With r²SCAN, we obtain for iron selenide (FeSe) in P42/mnm a largest atomic moment of 3.30 μB, a magnetisation of 0.00 T and a lead of parallel spins over the best other order of -156 meV per magnetic atom.
With r²SCAN, we obtain for AlCo4Fe2Ge in Amm2 a largest atomic moment of 3.06 μB, a magnetisation of 1.39 T, a size of the spin polarisation at Fermi level of 100 % and a lead of parallel spins over the best other order of 153 meV per magnetic atom.
Calculations on scandium monoboride (ScB) in Cmcm with r²SCAN (remark: the magnetic order is undecided) yield a largest atomic moment of 0.12 μB, a magnetisation of 0.11 T and a size of the spin polarisation at Fermi level of 48 %.
Calculations on Sn2FeCd2MgO8 in C2 with r2SCAN+U yield a largest atomic moment of 3.47 μB, a magnetisation of 0.00 T and a lead of parallel spins over the best other order of -2 meV per magnetic atom.
Calculations on V2CrO3F3 in Pmn21 with r2SCAN+U yield a largest atomic moment of 2.44 μB, a magnetisation of 0.84 T and a lead of parallel spins over the best other order of 30 meV per magnetic atom.
With r2SCAN+rVV10, we obtain for Au3Mn2Sb3 in C2/m a largest atomic moment of 4.02 μB, a magnetisation of 0.00 T, a size of the spin polarisation at Fermi level of 0.00 % and a lead of parallel spins over the best other order of -19 meV per magnetic atom.
Calculations on Al3Co22Y5 in Cmmm with r²SCAN yield a largest atomic moment of 1.88 μB, a magnetisation of 0.00 T, a size of the spin polarisation at Fermi level of 0.00 % and a lead of parallel spins over the best other order of -9 meV per magnetic atom.
Calculations on Cd3Cr9S16 in P-4m2 with r²SCAN yield a largest atomic moment of 3.25 μB, a magnetisation of 0.61 T and a lead of parallel spins over the best other order of 9.9 meV per magnetic atom.
Calculations on Tc2Nb2Cu3O12 in Pn-3 with r2SCAN+U yield a largest atomic moment of 1.56 μB, a magnetisation of 0.17 T and a lead of parallel spins over the best other order of -163.9 meV per magnetic atom.
With r2SCAN+U, we obtain for NiY2SiO6 in Pna21 a largest atomic moment of 1.68 μB, a magnetisation of 0.00 T and a lead of parallel spins over the best other order of -2 meV per magnetic atom.
With r²SCAN, we obtain for Co4Nb5Ge in C2/m (remark: the magnetic order is undecided) a largest atomic moment of 1.94 μB, a magnetisation of 0.00 T, a size of the spin polarisation at Fermi level of 0.00 % and a lead of parallel spins over the best other order of -2 meV per magnetic atom.
Calculations on PtCo2Sb in I-4m2 with r²SCAN yield a largest atomic moment of 1.73 μB, a magnetisation of 0.63 T, a size of the spin polarisation at Fermi level of 17 % and a lead of parallel spins over the best other order of 33.7 meV per magnetic atom.
With r²SCAN, we obtain for Nb2Fe2Y2CaSr2As2N6S in I4/mmm a largest atomic moment of 2.84 μB, a magnetisation of 0.00 T and a lead of parallel spins over the best other order of -330 meV per magnetic atom.
With r2SCAN+U, we obtain for Mo2La5O12 in C2 a largest atomic moment of 1.04 μB and a magnetisation of 0.00 T.
With r²SCAN, we obtain for VBaC in P4mm (remark: the magnetic order is undecided) a largest atomic moment of 0.09 μB, a magnetisation of 0.02 T and a size of the spin polarisation at Fermi level of 18 %.
Calculations on Rh2ZnO5 in Pmn21 with r²SCAN yield a largest atomic moment of 0.41 μB, a magnetisation of 0.00 T, a size of the spin polarisation at Fermi level of 0.00 % and a lead of parallel spins over the best other order of -4 meV per magnetic atom.